Calculated properties

Within r2SCAN meta-GGA, YTiSbO6 in P312 is found to have an electronic contribution to the dielectric constant from r2SCAN of 4.30.
Y6Ir5 in I4/mmm was studied in r2SCAN meta-GGA, where its D_calc equals 10.45 g/cc, its formation energy ΔEcp relative to the most competing phases equals 49 meV atom⁻¹, its cohesive energy Ec equals 6.30 eV per atom and its electronic DOS g(EF) equals 0.41 per eV per atom.
Within r2SCAN meta-GGA, AgCrZrS4 in Imma is found to have a maximum atomic magnetic moment μ_max of 2.78 Bohr magnetons, a magnetization of 0.00 T and a FM stabilisation energy against the most favourable competing order of -8 meV per magnetic atom.
Within r2SCAN meta-GGA, Nb2Te in P4/nmm is found to have a calculated energy gap of 0.00 eV.
the Ti4O5 (130) surface in I4/m was studied in r2SCAN meta-GGA, where its surface energy σ equals 1.13 J m-2.
Within r2SCAN meta-GGA, Th2Zn17 in R-3m is found to have a formation enthalpy of -0.26 eV per atom.
Within HSE06+D3, AgMgGaTe3 in Cm is found to have a calculated energy gap of 1.15 eV.
Ho4In3 in I4/mmm was studied in r2SCAN+rVV10 (remark: 4f moments left out), where its maximum atomic magnetic moment μ_max equals 0.29 Bohr magnetons, its magnetization equals 0.09 T, its magnitude of the spin polarization at the Fermi level equals 15 % and its FM stabilisation energy against the most favourable competing order equals 5 meV per magnetic atom.